Simulation summary

We ran HSE06-D3(BJ)//r²SCAN+rVV10 on the reaction Zn* + NbF5(g) → [1 Nb in Zn's place, with 3 F adsorbed]* + ZnF2(g) at a top Zn atom (originally bonded to 3 O) on bare wurtzite ZnO(10-10) (1.34 nm² cell) (remark: not checked against measurements) and found that its conversion-step reaction energy (negative = exothermic) is -0.46 eV.

We ran r2SCAN on an In atom (bonded to 6 O; 3.82 Å from the defect) at an O vacancy (charge +2; the missing O was bonded to 3 In and 2 Zn; nearest metals Zn at 2.2 Å, In at 2.4 Å, In at 2.4 Å, Zn at 2.4 Å and In at 2.6 Å) in amorphous In-Zn mixed oxide with a molar In-to-Zn ratio of 1:2 (remark: such values missed their lab check, which had only other elements; a learned potential made the glass) and found that its ¹¹⁵In quadrupolar coupling constant C_Q is 55 MHz and its η (EFG) is 0.48.